First-principles data

amorphous In-Ga oxide (In:Ga = 1:5), O atom (bonded to 1 In and 2 Ga; 2.99 Å from the defect) at an O vacancy holding two H (charge 0; as two H on metals; the missing O was bonded to 3 Ga; nearest metals Ga at 1.9 Å, Ga at 2.0 Å, Ga at 2.1 Å, Ga at 3.7 Å and Ga at 3.9 Å) | DFT-r2SCAN (remark: such values missed their lab check; a learned potential made the glass) | NQCC C_Q for ¹⁷O 5.35 MHz | asymmetry parameter η of the electric field gradient tensor 0.71
the aqueous cleavage of the Si-N bond of Si(NHSiH3)2(NH2)-NHSiH3 (a cluster model of silicon nitride) by F⁻ with NH4⁺, 3 further explicit waters, etchant at 1 mol/L, its parts already together, an alternative to the lowest path found, associative path | r²SCAN-D4/SMD//B3LYP-D4 (remark: this method missed its lab check; ωB97M-V's Si-N barriers are far below those from measured etch rates) | Gibbs free energy of activation ΔG‡ at 25 °C for the greatest climb from the reactants or any previously reached minimum 47.1 kJ mol⁻¹
wurtzite GaN (space group P6_3mc), nearest-neighbor Li_Ga–Al_Ga pair, charge 0, spin 1, about C1 symmetry, nucleus: Ga with 4 N at 1.92 to 1.96 Å, 1.96 Å from the atom with the most spin | DFT-HSE06 (remark: the isotropic part lacks core polarization) | ⁶⁹Ga isotropic hyperfine coupling -46.8 MHz | dipolar hyperfine coupling T(⁶⁹Ga) (A∥ = A_iso + 2T) 1.14 MHz
GeF(H2O)2⁺ (aq), trigonal pyramid, spin singlet | ωB97M-V/SMD//B3LYP-D4 with no outer waters | E(HOMO) -10.818 eV | lowest unoccupied molecular orbital (LUMO) energy (state may be diffuse) 0.732 eV | continuum solvation energy -349.7 kJ mol⁻¹ | μ (center-of-mass origin) 9.63 D
α-Al2O3 (space group R-3c), nearest-neighbor Mg_Al–C_O pair, charge -1, spin 1, about C1 symmetry, nucleus: Al with 5 O at 1.87 to 2.01 Å and 1 C at 1.90 Å, 1.9 Å from the atom with the most spin | DFT-HSE06 (remark: the isotropic part lacks core polarization) | smallest-magnitude principal value of the ²⁷Al hyperfine tensor -23.7 MHz | intermediate-magnitude principal value of the ²⁷Al hyperfine tensor -27.3 MHz | ²⁷Al principal hyperfine constant Aii (largest in magnitude) -28.5 MHz
Os2Al3 (space group I4/mmm), freestanding 0.22-nm-thick (110)-oriented thin film, number of atomic layers N = 1 | DFT-r2SCAN (remark: this method missed its lab check on elements' work functions; magnetic here, unlike the bulk, perhaps spuriously) | electron work function 4.90 eV
grain boundary diffusion of Ti along the Σ3(112)[1-10] symmetric tilt boundary of fcc Rh | DFT-PBEsol (remark: the same calculation in r2SCAN missed its lab check) | substitutional titanium energy relative to the most stable titanium state there 0.00 eV | relative stability of the Ti_Rh–V_Rh pair (energy above the most stable Ti state there) 1.61 eV | interstitial or interstitialcy Ti defect energy, with the most stable Ti state there as zero 2.51 eV
reaction CO2* → CO* + O* on Ni-terminated δ-Ni2Si(100) (axes b < a < c) precovered with 5.7 CO per nm², A = 1.05 nm² | rev-vdW-DF2 (remark: this method missed its lab check on clean surfaces' barriers; the layer rearranges into a higher form than its reference, and a lower one may exist; it binds differently on the clean surface) | transition-state destabilization relative to the clean surface, both energies referenced to the gas (positive = less stable) 0.30 eV
Ir atom dissolved interstitially in amorphous WO3, energetically preferred site of each cell, arithmetic mean over cells | PBEsol on r²SCAN geometries (remark: not checked against measurements; a learned potential made the glass; charge or spin leaves the guest in some cells) | (3+/2+) triple donor level above the valence band 1.53 eV | (2+/1+) double donor level above the valence band 1.90 eV
bare W(110), C atom (in C2H6Al; bonded to 3 H and Al) of the adsorbed product of the step AlHMe2 → AlMe2* + H*, coverage 0.88 per nm² | r²SCAN ΔSCF on r²SCAN+rVV10 geometries (remark: not checked against measurements; the product may have lower forms) | core-level C 1s binding-energy shift (relative to C bonded to 3 H and Al in gaseous AlHMe2, after adding the adsorbate-free surface's work function) -1.60 eV | initial-state part of the C 1s shift (relative to C bonded to 3 H and Al in gaseous AlHMe2, after adding the adsorbate-free surface's work function) 0.51 eV | final-state (screening) part of the C 1s shift (relative to C bonded to 3 H and Al in gaseous AlHMe2, after adding the adsorbate-free surface's work function) -2.11 eV
In-Ga-Zn oxide (amorphous, 3:2:1 metal atomic ratio), O atom (bonded to 1 In, 1 Ga and 2 Zn; 3.97 Å from the defect) at interstitial H (charge +1; as a hydroxyl; nearest metals Ga at 2.2 Å, Ga at 2.4 Å, Zn at 2.5 Å, In at 3.0 Å and In at 3.0 Å) | LAK on r²SCAN geometries (remark: such values missed their lab check; a learned potential made the glass; the sign means little, as η is near 1) | NQCC C_Q for ¹⁷O 1.20 MHz
bare β-Si3N4(0001), etch step SF6(g) → F (on 1 Si) + SF5 (on 1 N and 1 Si) (SF6 breaking its S-F bond), 1.50 nm² cell | HSE06-D3(BJ)//r²SCAN+rVV10 (remark: the surface is metastable, as it has a lower form) | calculated thin-slab bandgap (before the etch step, surface states included) 3.77 eV | energy of the highest occupied state of the initial slab, referenced to vacuum -6.76 eV | slab LUMO energy vs. vacuum before the reaction step -2.99 eV | calculated band gap Eg of the thin slab after reaction (surface states included, any gas-phase product removed) 2.02 eV | vacuum-aligned highest occupied level of the product slab, free of gaseous products -6.53 eV | lowest unoccupied eigenvalue of the reacted slab, referenced to the vacuum level, with no gas-phase products present -4.51 eV